DFT results

When interstitial hydrogen in amorphous InGaZnO4 quenched at 270 K/ps (168-atom sample no. 8) is calculated with r2SCAN + transition-state theory (remark: a learned potential made the glass; not checked against measurements), the proton diffusivity relative to that of the deuteron at 100 °C is 1.6, the proton diffusivity relative to that of the deuteron at 200 °C is 1.6, the proton diffusivity relative to that of the deuteron at 300 °C is 1.5 and the proton diffusivity relative to that of the deuteron at 400 °C is 1.5.